Calculations on a (1 1 0)-oriented surface of ScTaRuFe (F-43m) (6.6 Å thick) with PBEsol yield a mean distance to the closest neighbouring atom of 2.597 Å, a slab thickness d between the centres of the outermost atoms of 4.884 Å and a min. internuclear distance of 2.541 Å. With r2SCAN, we obtain for a Cd-for-Zn substitution in Ba4AgZn (P4/mmm) (substituted fraction x = 1/4) a substitutional energy of -0.29 eV. Calculations on a (1 0 0)-oriented surface of MgCu2GeSe4 (I-42m) (8.6 Å thick) with r2SCAN yield an ionisation energy of 5.49 eV. Calculations on neutral antisite Sn on the La sublattice (6-fold site) in La5Ga2Sn (I4/mcm) (supercell size: 32 atoms) with r2SCAN yield a density of states within about 0.4 eV of the Fermi energy of 0.822 states/eV per atom. Calculations on BaSrTi2O6 (R3m) with LDA (remark: doubtful) yield a hole effective mass (harmonic mean over directions) of 1.121 m_e. With optB88-vdW, we obtain for a N-for-C substitution (6-fold site) in Cr3C2 (Cmcm) (substituted fraction x = 1/12) (remark: doubtful: it includes the strain energy of another functional's geometry) a substitutional energy of -1.19 eV. With PET-MAD-S 1.6 (machine-learned potential), we obtain for a Sc-for-Nb substitution (site 2 of 3) in Nb5Ir4Zn (P4/mmm) (substituted fraction x = 1/20) a substitutional energy of -0.45 eV. With SG4, we obtain for a (11-20)-oriented surface of BaSr2Mg2In2 (R-3m) (7.8 Å thick) a workfunction of 2.87 eV. Calculations on an Al-for-Ga substitution in LaPdGa (P-6m2) (substituted fraction x = 1/12) with PBEsol yield a substitutional energy of 0.32 eV. Calculations on a Pt-for-Ni substitution in Ir2NiCu2Al3 (Cmm2) (substituted fraction x = 1/4) with r2SCAN yield a density of states within about 0.4 eV of the Fermi energy of 0.441 states/eV per atom. Calculations on a (1 1 0)-oriented surface of CoCuInBi (Pmc21) (6.4 Å thick) with PBEsol yield a workfunction of 4.03 eV. Calculations on a (1 0 0)-oriented surface of Sr2Pd2Ag (P4/mbm) (18.5 Å thick) with LDA (remark: doubtful: it includes the strain energy of another functional's geometry) yield a surface formation energy of 0.93 J/m2.